Calculated properties

| Crystal | Space group | Case | Functional | Remark | Work function [eV] | measured |
|---|---|---|---|---|---|---|
| Ti$_{2}$CN | R-3m | (11-20) facet, film thickness 9.1 Å | GGA-PBEsol | - | 3.7 | - |
| TiVCo$_{2}$Si$_{2}$ | Pmn2$_{1}$ | (100) facet, film thickness 7.2 Å | r²SCAN | - | 4.6 | - |
| In$_{3}$AuSn | Cm | (010) facet, film thickness 3.5 Å | GGA-PBEsol | - | 3.9 | - |
| ordered PtGe$_{0.5}$Si$_{0.5}$ | Pmma | (100) facet, film thickness 7.5 Å | LDA | - | 5.2 | - |
| PdCd$_{3}$ | - | (111) slab, thickness ≈ 7 Å, Hg substituted for the outermost Cd | GGA-PBEsol | - | 4.5 | - |
| B1 TiC | - | (110) facet, film thickness 19.9 Å | vdW-DF | - | 3.8 | work function 3.7 eV ((110) face) |
| Ba3Al2Si2 | Immm | (100) surface, 8.5 Å film | GGA-PBEsol | - | 2.7 | - |
| RuPdGe2 | Pmn21 | (010) surface, 17.4 Å film | LAK | - | 4.7 | - |
| TiTaN$_{2}$ | P-3m1 | (10-10) facet, film thickness 12.7 Å | GGA-PBE | - | 4.1 | - |
| trigonal Te | - | (0001) facet, film thickness 9.9 Å | GGA-PBE | - | 4.5 | Te (hexagonal, P3121): work function 4.95 eV |
| Bi | - | (0001) slab, thickness ≈ 8 Å, Sb substituted for the outermost Bi | PBE+SOC | doubtful | 4.4 | - |
| Ta$_{2}$NbN$_{3}$ | - | (10-10) slab, thickness ≈ 9 Å, indices referred to the ordered cell, P substituted for the outermost N | GGA-PBEsol | - | 5.0 | - |
| In$_{2}$BiTe$_{3}$ | P-3m1 | (10-10) facet, film thickness 11.5 Å | GGA-PBEsol | - | 4.1 | - |
| Ca$_{2}$Au$_{2}$Pb | P4/mbm | (100) facet, film thickness 11.7 Å | PBE+D3 | - | 3.0 | - |
| Mg$_{3}$Au | P6$_{3}$/mmc | (0001) facet, film thickness 8.5 Å | GGA-PBEsol | - | 3.3 | - |
| CaF2-type PtAl$_{2}$ | - | (111) facet, film thickness 13.6 Å | MS2 | - | 4.2 | - |